{"compound": "amorphous InGaZnO4", "system": "O atom (bonded to 2 In and 1 Ga; to 2 In, 1 Ga and 1 Zn without the defect; 3.55 Å from the defect) at an O vacancy holding one H (charge -1; as H on metal; the missing O was bonded to 2 In and 1 Zn; nearest metals In at 1.9 Å, Zn at 2.2 Å, In at 2.2 Å, Ga at 3.3 Å and Ga at 3.6 Å)", "method": "r2SCAN meta-GGA", "remark": "such values missed their lab check; a learned potential made the glass; it may ionize in a larger cell; metals trap two of the electrons, and in HSE06 such forms are almost never as stable as charge +1; includes a lasting rearrangement of the glass", "¹⁷O NMR quadrupolar coupling parameter C_Q [MHz]": 3.24, "electric-field-gradient (EFG) asymmetry η": 0.48}